DFT results

| compound | space group | case | method | remark | net magnetization [Bohr magnetons per atom] | lab value |
|---|---|---|---|---|---|---|
| FeMo₂(001) slab | Fmmm | t_film = 19.3 Å | DFT-PBE | doubtful | 0.72 | - |
| VSeTe | P3̄m1 | - | rev-vdW-DF2 | - | 0.29 | - |
| AlB₂ | - | slab cut parallel to the (112̄0) plane, ~8 Å thick, outermost Al replaced by Mn | DFT-PBEsol | - | 0.28 | - |
| FeCo | P2₁/m | - | DFT (LDA) | - | 2.09 | FeCo (CuZn type, Pm-3m): saturation moment per atom = 2.35 μB (0 K, ordered state) |